First-principles data

A Zn atom (bonded to 4 O at 1.90 to 2.07 Å) in a-InGaZnO4 (low density, 4.75 g/cc) (defect-free, melt-quenched sample 5) was studied in r²SCAN (remark: such values missed their lab check; a learned potential made the glass), where its ⁶⁷Zn C_Q equals -22.1 MHz and its EFG tensor asymmetry equals 0.75. an isolated pair of neutral Ge and Ba atoms (lowest electronic state found, relative to the separate atoms) was studied in scalar-relativistic CCSD(T) (remark: not checked against measurements), where its two-body interaction energy at 1.5 Å separation equals 29.69 eV, its two-body interaction energy at 1.6 Å separation equals 20.00 eV, its two-body interaction energy at 1.8 Å separation equals 8.723 eV, its two-body interaction energy at 2 Å separation equals 3.393 eV, its two-body interaction energy at 2.2 Å separation equals 0.936 eV and its two-body interaction energy at 2.4 Å separation equals -0.080 eV. the gas-phase dissociative ionization e⁻ + SiMe2(iBu) → SiMe(iBu) + CH3⁺ + 2 e⁻ was studied in CCSD(T)//ωB97X-D3(BJ) (remark: not checked against measurements), where its 0 K thermochemical limit for the reaction equals 12.44 eV. the first transition state in the aqueous oxidation of the Si-H bond of Si(OSiH3)(SiH3)2-H (a cluster model of silicon's native oxide) by peracetic acid (3 further explicit waters, etchant at 1 mol/L, multistep oxidation; at this point: Si-O forms and 2 H transfers) was studied in ωB97M-V/SMD//B3LYP-D4, where its WBI(Si–H_leaving) equals 0.89, its intrinsic atomic orbital partial charge on the central silicon atom equals 0.70 e, its charge of the departing H atom in the intrinsic atomic orbital basis equals -0.16 e and its Si-O Wiberg bond order (forming bond) equals 0.29. the reaction CF* → C* + F* on Ir(211) was studied in optB88-vdW//rev-vdW-DF2 (remark: not checked against measurements), where its energy of reaction with all species adsorbed separately equals -0.21 eV. SiF* → F* + Si* on the Si-terminated C54-TiSi2(111) surface was studied in optB88-vdW//rev-vdW-DF2 (remark: the same calculation in rev-vdW-DF2 missed its lab check; the surface itself rearranges), where its forward barrier Ea,fwd, referenced to the adsorbed reactant equals 0.89 eV. gaseous Fe(CO)4(CNMe) (CNMe: methyl isocyanide) was studied in PBE0-D3(BJ), where its molecular dipole moment equals 5.61 D, its orbital energy of the HOMO equals -6.53 eV, its calculated H-L gap equals 5.97 eV, its zero-point correction equals 217.5 kJ/mol, its standard molar entropy at 298 K equals 491 J/(mol K) and its harmonic ν̃ of the most intense IR band equals 2079 cm⁻¹. Randomly placed interstitial N atoms in scandium trialuminide (Pm-3m) (N_defects/N_sites = 12.0/100, static ions, directional average) was studied in PBEsol + Kubo-Greenwood (remark: not checked against measurements), where its ρ0 equals 103 uOhm cm and its residual resistivity per unit defect concentration equals 8.6 μΩ cm per % of sites.